At the MACE-MPA-0 (machine-learned potential) level, Ga$_2$Al$_2$N$_2$AsP in Pm, no. 6 shows an excess enthalpy over a mechanical mixture of R3m GaAlNP and R3m GaAlNAs of 5.862 meV atom⁻¹.